Within DFT-r2SCAN, hexagonal Zn3Ag2Gd [P6/mmm] is found to have an avg. Bader charge (Gd) of 1.55 e, an avg. Bader charge (Ag) of -0.62 e and an avg. Bader charge (Zn) of -0.11 e.

Zr2Ni3Al9 [C2/c] was studied in DFT-r2SCAN, where its avg. Bader charge (Zr) equals 1.06 e, its avg. Bader charge (Ni) equals -3.25 e and its avg. Bader charge (Al) equals 0.85 e.

Within DFT-r2SCAN, CaZnGa2Al [I-4m2] is found to have an avg. Bader charge (Ca) of 1.38 e, an avg. Bader charge (Zn) of -0.19 e, an avg. Bader charge (Ga) of -1.23 e and an avg. Bader charge (Al) of 1.25 e.

Within DFT-r2SCAN, hexagonal RuVAs [P-62m] is found to have an avg. Bader charge (V) of 1.16 e, an avg. Bader charge (Ru) of -0.43 e and an avg. Bader charge (As) of -0.73 e.

orthorhombic SnGaCa2 [Amm2] was studied in DFT-r2SCAN, where its avg. Bader charge (Ca) equals 1.37 e, its avg. Bader charge (Ga) equals -1.19 e and its avg. Bader charge (Sn) equals -1.54 e.

Within r2SCAN+rVV10, monoclinic InBiBr4 [C2/c] is found to have an avg. Bader charge (Bi) of 1.49 e, an avg. Bader charge (In) of 0.74 e and an avg. Bader charge (Br) of -0.56 e.

tetragonal VGaMgO4 [P4122] was studied in r2SCAN+U, where its avg. Bader charge (Mg) equals 1.75 e, its avg. Bader charge (Ga) equals 1.93 e, its avg. Bader charge (V) equals 1.94 e and its avg. Bader charge (O) equals -1.41 e.

cubic InPtPdHf [F-43m] was studied in DFT-r2SCAN, where its avg. Bader charge (Hf) equals 1.84 e, its avg. Bader charge (Pd) equals -0.84 e, its avg. Bader charge (Pt) equals -1.52 e and its avg. Bader charge (In) equals 0.53 e.